Calculations on AlCuF6 (R-3) with SOGGA11 yield a net spin moment of 0.25 μ_B/atom.
With DFT-PBEsol, we obtain for ordered Na0.6Li0.4I (Imm2) a V/N of 32.9 Å³/atom.
With B3LYP, we obtain for Ba2SrCl6 (P-62m) (+3% shear strain between [1-100] and [0001]) a computed energy band gap of 6.07 eV.
Calculations on SnHfCd2O6 (R3) with LC-ωPBE yield a computed min. direct gap of 9.089 eV.
Calculations on NiAs-type magnesium selenide (-0.75% (0001) biaxial strain) with DFT-PBEsol yield an E_strain of 1.127 meV per atom and a mean biaxial stress (tension positive) of -1.145 GPa.
With DFT (r2SCAN), we obtain for orthorhombic silver aluminium oxide a distance from Ag to its farthest first-shell neighbor of 2.500 Å.
With DFT (r2SCAN), we obtain for CuAgV4C2 (P-6m2) a V/N of 11.9 Å³/atom.
Calculations on TiNb2Au9 (P-3m1) with rVV10 (remark: doubtful: a missing or small moment may come from starting with too little spin, or none) yield a DOS within ~0.4 eV of E_F of 1.745 states/eV per atom and a maximum site-projected spin moment of 0.000 μB.
With DFT (r2SCAN), we obtain for Pt3Mo (Pmmn) (+0.8% (100) biaxial strain) a V/N of 15.3 Å³/atom.
With MACE-MPA-0 (machine-learned potential), we obtain for GaTlMg2Li2O6 (C2) a formation enthalpy of -2.01 eV per atom.
With GAM, we obtain for AgRb3Cs2O2Te (Pmm2) (remark: doubtful) a one-third of the trace of the high-frequency dielectric tensor of 3.641 and a long-wavelength index of refraction (isotropic average) of 1.908.
With DFT (r2SCAN), we obtain for CoAlO3 (R-3) (remark: without LO-TO splitting) an ω_max(Γ) of 745 cm⁻¹.